compound, space group, functional, distance to the next valence band [eV]
C₆H₁₅N₃O₁₀P₂, "P2₁, no. 4", r²SCAN+rVV10, 0.00
C₂₄H₃₂O₅, "P1, no. 1", r²SCAN+rVV10, 0.10
C₁₈H₁₅NO₂, "P1̄, no. 2", r²SCAN+rVV10, 0.02
Sr11Cd6Sb12, C2/m, r²SCAN+rVV10, 0.07
Sr₁₁InP₉, "Iba2, no. 45", r²SCAN+rVV10, 0.11
YBr₂F, "P6₃/mmc, no. 194", r²SCAN+rVV10, 0.05
Zn₄SiS₆, "Cc, no. 9", r2SCAN meta-GGA, 0.03
CaTi(PO₄)₂, "C2/m, no. 12", r2SCAN meta-GGA, 0.25